With transition-state theory on r2SCAN+rVV10, we obtain for MoO2Cl2 adsorbed on a full inhibitor layer of iodoethane (bound by EtI → C2H5* + I*; 2.6 per nm²) on clean (110) facet of Mo (cell footprint 1.54 nm²) (remark: not checked against measurements; the inhibitors move aside, over an unknown barrier; with estimated vibrations) an Arrhenius activation energy of molecular desorption at 400 °C of 2.65 eV, a log10 of the desorption prefactor of the molecularly adsorbed species in s⁻¹ at 400 °C of 18.2, a log10(k_des/s⁻¹) for molecular desorption at 250 °C of -7.4, a log10(k_des/s⁻¹) for molecular desorption at 400 °C of -1.7 and a log10(k_des/s⁻¹) for molecular desorption at 550 °C of 1.9.
Calculations on bis(ethylcyclopentadienyl)ruthenium adsorbed on a full inhibitor layer of (tert-butyl)(dimethylamino)dimethylsilane (bound by SiMe2(tBu)(NMe2) + H* → SiC6H15* + C2H7N; 2.1 per nm²) on amorphous SiO2 with 4.1 OH per nm² (1.45 nm² cell) with transition-state theory on HSE06-D3(BJ)//r2SCAN+rVV10 (remark: not checked against measurements; one patch of a glass that a learned potential made; the slab has a lower form; with estimated vibrations) yield an Arrhenius activation energy of molecular desorption at 250 °C of 0.78 eV, a log10(k_des/s⁻¹) for molecular desorption at 150 °C of 9.0, a log10(k_des/s⁻¹) for molecular desorption at 250 °C of 10.8 and a log10(k_des/s⁻¹) for molecular desorption at 350 °C of 12.0.
Calculations on Mo(CO)6 adsorbed on a full inhibitor layer of diethyl sulfide (bound by Et2S → C2H5S* + C2H5*; 2.2 per nm²), less one molecule per cell, on pristine TiN(100) (cell footprint 1.78 nm²) with transition-state theory on optB88-vdW//r2SCAN+rVV10 (remark: not checked against measurements; the inhibitors move aside, over an unknown barrier; with estimated vibrations) yield an Arrhenius activation energy of molecular desorption at 250 °C of 1.05 eV, a log10(k_des/s⁻¹) for molecular desorption at 150 °C of 6.3, a log10(k_des/s⁻¹) for molecular desorption at 250 °C of 8.8 and a log10(k_des/s⁻¹) for molecular desorption at 350 °C of 10.4.
With transition-state theory on rev-vdW-DF2//r2SCAN+rVV10, we obtain for HfCl4 adsorbed on a full inhibitor layer of (dimethylamino)dimethyl(3,3,3-trifluoropropyl)silane (bound by SiMe2(C2H4CF3)(NMe2) → SiC6H13NF3* + CH3*; 1.3 per nm²), less one molecule per cell, on clean (110) facet of W (cell footprint 1.48 nm²) (remark: not checked against measurements; with estimated vibrations) an Arrhenius activation energy of molecular desorption at 250 °C of 2.52 eV, a log10(k_des/s⁻¹) for molecular desorption at 150 °C of -11.7, a log10(k_des/s⁻¹) for molecular desorption at 250 °C of -6.0 and a log10(k_des/s⁻¹) for molecular desorption at 350 °C of -2.1.
Calculations on HfCl4 adsorbed on aminated monoclinic HfO2(001), with 3.8 bridging NH2 and 3.8 bridging OH per nm² (1.06 nm² cell) with transition-state theory on r2SCAN+rVV10 (remark: not checked against measurements; the slab has a lower form) yield an Arrhenius activation energy of molecular desorption at 250 °C of 2.29 eV, a log10 of the desorption prefactor of the molecularly adsorbed species in s⁻¹ at 250 °C of 17.4, a log10(k_des/s⁻¹) for molecular desorption at 150 °C of -9.8, a log10(k_des/s⁻¹) for molecular desorption at 250 °C of -4.6, a log10(k_des/s⁻¹) for molecular desorption at 350 °C of -1.1 and a log10(k_des/s⁻¹) for molecular desorption at 450 °C of 1.4.
With transition-state theory on optB88-vdW//r2SCAN+rVV10, we obtain for diethylzinc adsorbed on a full inhibitor layer of aniline (bound by aniline + OH* → C6H6N* + H2O; 4.5 per nm²), less one molecule per cell, on OH-terminated amorphous Al2O3 (7.2 OH nm⁻²) (cell footprint 1.11 nm²) (remark: not checked against measurements; crowded by its periodic images; one patch of a glass that a learned potential made; the slab has a lower form; with estimated vibrations) an Arrhenius activation energy of molecular desorption at 250 °C of 0.59 eV, a log10(k_des/s⁻¹) for molecular desorption at 150 °C of 9.9, a log10(k_des/s⁻¹) for molecular desorption at 250 °C of 11.3 and a log10(k_des/s⁻¹) for molecular desorption at 350 °C of 12.2.
Calculations on tetrakis(ethylmethylamido)hafnium adsorbed on (110) face of silicon in which every outermost atom carries one hydrogen atom (cell footprint 1.25 nm²) with transition-state theory on ωB97M-V//r2SCAN+rVV10 (remark: not checked against measurements; crowded by its periodic images) yield an Arrhenius activation energy of molecular desorption at 250 °C of 0.76 eV, a log10(k_des/s⁻¹) for molecular desorption at 150 °C of 9.8, a log10(k_des/s⁻¹) for molecular desorption at 250 °C of 11.6 and a log10(k_des/s⁻¹) for molecular desorption at 350 °C of 12.7.
With transition-state theory on ωB97M-V//r2SCAN+rVV10, we obtain for bis(ethylcyclopentadienyl)ruthenium adsorbed on β-Si3N4(0001) slab with coverages of 6.0 nm⁻² for Si-H and 6.0 nm⁻² for NH (cell footprint 1.50 nm²) (remark: not checked against measurements) an Arrhenius activation energy of molecular desorption at 250 °C of 0.78 eV, a log10(k_des/s⁻¹) for molecular desorption at 150 °C of 8.0, a log10(k_des/s⁻¹) for molecular desorption at 250 °C of 9.9, a log10(k_des/s⁻¹) for molecular desorption at 350 °C of 11.0 and a log10(k_des/s⁻¹) for molecular desorption at 450 °C of 11.9.
Calculations on bis(ethylcyclopentadienyl)ruthenium adsorbed on a full inhibitor layer of (dimethylamino)trimethylsilane (bound by SiMe3(NMe2) → SiC5H14N* + ½ H2; 2.0 per nm²), less one molecule per cell, on bare Cu(100) (1.01 nm² cell) with transition-state theory on rev-vdW-DF2//r2SCAN+rVV10 (remark: not checked against measurements; crowded by its periodic images; with estimated vibrations) yield an Arrhenius activation energy of molecular desorption at 250 °C of 0.76 eV, a log10(k_des/s⁻¹) for molecular desorption at 150 °C of 9.1, a log10(k_des/s⁻¹) for molecular desorption at 250 °C of 10.9 and a log10(k_des/s⁻¹) for molecular desorption at 350 °C of 12.1.
Calculations on tris(acetylacetonato)ruthenium adsorbed on a full inhibitor layer of bis(dimethylamino)dimethylsilane (bound by SiMe2(NMe2)2 → SiC6H17N2* + ½ H2; 1.9 per nm²), less one molecule per cell, on clean (0001) facet of Ru (cell footprint 1.57 nm²) with transition-state theory on optB88-vdW//r2SCAN+rVV10 (remark: not checked against measurements; it binds more strongly between the inhibitors; rates may be too high at low temperature; with estimated vibrations) yield an Arrhenius activation energy of molecular desorption at 250 °C of 1.44 eV, a log10(k_des/s⁻¹) for molecular desorption at 150 °C of 2.4, a log10(k_des/s⁻¹) for molecular desorption at 250 °C of 5.7 and a log10(k_des/s⁻¹) for molecular desorption at 350 °C of 7.9.
Calculations on MoCl5 adsorbed on hydroxylated (0001) face of hexagonal La2O3 at an areal OH density of 10.0 nm⁻² (cell footprint 1.20 nm²) with transition-state theory on rev-vdW-DF2//r2SCAN+rVV10 (remark: not checked against measurements; includes a rearrangement of the surface; the slab has a lower form; the surface has many forms, and lower ones may exist) yield an Arrhenius activation energy of molecular desorption at 250 °C of 3.88 eV, a log10(k_des/s⁻¹) for molecular desorption at 150 °C of -27.3, a log10(k_des/s⁻¹) for molecular desorption at 250 °C of -18.5, a log10(k_des/s⁻¹) for molecular desorption at 350 °C of -12.5 and a log10(k_des/s⁻¹) for molecular desorption at 450 °C of -8.2.
Calculations on H2 adsorbed on a full inhibitor layer of trimethoxy(propyl)silane (bound by Si(nPr)(OMe)3 → SiC5H13O2* + CH3O*; 1.3 per nm²) on clean TiSi2(001) with the C54 structure (cell footprint 1.57 nm²) with transition-state theory on optB88-vdW//r2SCAN+rVV10 (remark: r2SCAN+rVV10 missed its lab check on layers' densities and losses; the slab has a lower form) yield an Arrhenius activation energy of molecular desorption at 250 °C of 0.26 eV, a log10(k_des/s⁻¹) for molecular desorption at 150 °C of 11.7, a log10(k_des/s⁻¹) for molecular desorption at 250 °C of 12.3, a log10(k_des/s⁻¹) for molecular desorption at 350 °C of 12.7 and a log10(k_des/s⁻¹) for molecular desorption at 450 °C of 12.9.
With transition-state theory on r2SCAN+rVV10, we obtain for dimethylbis(methylcyclopentadienyl)hafnium adsorbed on amorphous MoO3 with 4.1 OH per nm² (a model of molybdenum's native oxide) (1.46 nm² cell) (remark: not checked against measurements; one patch of a glass that a learned potential made) an Arrhenius activation energy of molecular desorption at 250 °C of 0.88 eV, a log10 of the desorption prefactor of the molecularly adsorbed species in s⁻¹ at 250 °C of 17.6, a log10(k_des/s⁻¹) for molecular desorption at 150 °C of 7.1, a log10(k_des/s⁻¹) for molecular desorption at 250 °C of 9.1, a log10(k_des/s⁻¹) for molecular desorption at 350 °C of 10.5 and a log10(k_des/s⁻¹) for molecular desorption at 450 °C of 11.4.